First-principles data

BeSn₃Zr₅ [P6₃/mcm, hexagonal] by r2SCAN -> net magnetic moment μ 0.00 μ_B/atom
Ag₃MgY₄ [Im3̄m, cubic] by r2SCAN -> net magnetic moment μ 0.00 μ_B/atom
rock-salt CsH [Fm-3m] by r2SCAN -> net magnetic moment μ 0.00 μ_B/atom
Ag₆CdSb [Pmm2, orthorhombic] by r2SCAN -> net magnetic moment μ 0.00 μ_B/atom
GeLi₂Se₃ [Cmc2₁, orthorhombic] by HSE06 -> net magnetic moment μ 0.00 μ_B/atom
BaCaCuGa [Amm2] by r2SCAN -> net magnetic moment μ 0.00 μ_B/atom
Ba₃Br₂Ge [P3̄m1, trigonal] by r2SCAN+rVV10 -> net magnetic moment μ 0.00 μ_B/atom
NaO₈S₂Sc [C2/m, monoclinic] by r2SCAN -> net magnetic moment μ 0.00 μ_B/atom